DFT results

When Au4 Sn1 Sr1 (C2/m) is calculated with r²SCAN, the bare intraband plasma frequency ħω_p is 3.79 eV, the minimum unscreened plasma energy over polarizations is 3.71 eV, the lowest plasmon excitation energy is 10.03 eV, the plasmonic figure of merit −ε′/ε″ at 633 nm is 0.68, the solar absorptivity of the opaque material is 33 % and the luminous transmittance T_lum for a 10 nm thin film is 31 %.
We ran r2SCAN+rVV10 on Sb1 Se6 Ti2 (C2/m) and found that its bare intraband plasma frequency ħω_p is 1.86 eV, its minimum unscreened plasma energy over polarizations is 0.57 eV, its lowest plasmon excitation energy is 7.53 eV, its solar absorptivity of the opaque material is 63 %, its luminous transmittance T_lum for a 10 nm thin film is 53 % and its spectral width of the hyperbolic regime is 0.00 eV.